Simulation summary

Pb_{Sn} in Ca2SnO4 (Imma, orthorhombic) (1 in every 4 substituted) was studied in DFT (LDA) (remark: doubtful: it includes the strain energy of another functional's geometry), where its substitution energy equals 2.08 eV.
As_{Te} (site 1 of 4) in MgBeCd2Te4 (P1, triclinic) (1 in every 16 substituted) was studied in r2SCAN+D3(BJ), where its substitution energy equals 1.66 eV.
Within DFT-r2SCAN, Ga_{Zn} (site 1 of 2) in ZnTe (Pmmn, orthorhombic) (1 in every 12 substituted) (remark: doubtful: it includes the strain energy of another functional's geometry) is found to have a substitution energy of 1.14 eV.
Y substituting for Cd in chalcopyrite CdGeAs2 (I-42d) (1 in 10) was studied in SevenNet-0 (machine-learned potential), where its substitution energy equals -1.55 eV.
Within r2SCAN+SOC, Hg substituting for Ga (site 4 of 5) in InGa5As3Sb3 (P1) (1 in 20) (remark: doubtful: it includes the strain energy of another functional's geometry) is found to have a substitution energy of 1.00 eV.
Within SevenNet-0 (machine-learned potential), N_{O} (site 3 of 4) in SrB4O7 (Pmn2_1, orthorhombic) (1 in every 28 substituted) is found to have a substitution energy of 4.88 eV.
Ga_{Hg} in Cd2Hg2SeTe3 (P-4m2, tetragonal) (1 in every 8 substituted) was studied in DFT-r2SCAN, where its substitution energy equals 0.16 eV.
Mo_{Zr} (next to 6 Au and 4 Pt) in Zr2PtAu3 (P4mm, tetragonal) (1 in every 8 substituted) was studied in DFT-PBEsol, where its substitution energy equals 3.20 eV.